Simulation summary

GGA-PBEsol gives Ag5NiSn2 (Pm) (+0.5% biaxial strain in the (100) plane) a d_max from Sn to its first coordination shell of 3.103 Å and a perpendicular strain ε⊥ along the (100) normal of -0.649 %.
r2SCAN meta-GGA gives Au3Ag2In2Sn3 (Pm) (at 3 GPa) a d_max from Sn to its first coordination shell of 3.715 Å and a ΔV/V0 of -3.936 %.
GGA-PBEsol gives Au3Ni3Sn2 (No. 6) (+0.5% isotropic strain within the (001) plane) a d_max from Sn to its first coordination shell of 3.157 Å and a perpendicular strain ε⊥ along the (001) normal of -0.865 %.
rVV10 gives α-SnS (Pnma) (+2.4% biaxial strain in the (100) plane) a d_max from Sn to its first coordination shell of 2.724 Å and a perpendicular strain ε⊥ along the (100) normal of -1.524 %.
GGA-PBEsol predicts that GeN8Si3Sn2 (No. 6) (-1% isotropic strain within the (001) plane) has a d_max from Sn to its first coordination shell of 2.069 Å and a perpendicular strain ε⊥ along the (001) normal of 0.744 %.
rev-vdW-DF2 gives Ge3Se4Sn (No. 6) (+0.75% isotropic strain within the (001) plane) a d_max from Sn to its first coordination shell of 2.801 Å and a perpendicular strain ε⊥ along the (001) normal of -0.316 %.
GGA-PBEsol gives GeSnO4 (Cmmm) (+3% uniaxial strain along [010]) a d_max from Sn to its first coordination shell of 2.150 Å and an average transverse strain of -0.219 %.
GGA-PBEsol predicts that Ge3N8Sn3 (No. 6) (-2.25% isotropic strain within the (001) plane) has a d_max from Sn to its first coordination shell of 2.114 Å and a perpendicular strain ε⊥ along the (001) normal of 1.666 %.
rev-vdW-DF2 predicts that S5SeSn6 (No. 38) has a d_max from Sn to its first coordination shell of 2.988 Å.
r2SCAN meta-GGA predicts that PdSn4 (No. 68) has a d_max from Sn to its first coordination shell of 2.810 Å.
r2SCAN meta-GGA gives C6Si5Sn (No. 8) (-3.6% isotropic strain within the (001) plane) a d_max from Sn to its first coordination shell of 2.110 Å and a perpendicular strain ε⊥ along the (001) normal of 1.705 %.
r2SCAN meta-GGA predicts that GeSnTe2 (No. 12) (+1.5% isotropic strain within the (100) plane) has a d_max from Sn to its first coordination shell of 3.335 Å and a perpendicular strain ε⊥ along the (100) normal of -1.187 %.
GGA-PBEsol predicts that C8Si7Sn (No. 8) (-1% isotropic strain within the (001) plane) has a d_max from Sn to its first coordination shell of 2.120 Å and a perpendicular strain ε⊥ along the (001) normal of 0.343 %.
GGA-PBEsol predicts that Co3Ni3S3Sn4Te (No. 8) (uniaxially strained by -0.8% along [010]) has a d_max from Sn to its first coordination shell of 3.290 Å and an average transverse strain of 0.211 %.
GGA-PBEsol predicts that SiSn (Fmmm) (-3.6% biaxial strain in the (010) plane) has a d_max from Sn to its first coordination shell of 2.731 Å and a perpendicular strain ε⊥ along the (010) normal of 3.594 %.
rev-vdW-DF2 gives CdSnSbBi (Pmm2) (-3% biaxial strain in the (100) plane) a d_max from Sn to its first coordination shell of 3.593 Å and a perpendicular strain ε⊥ along the (100) normal of 4.042 %.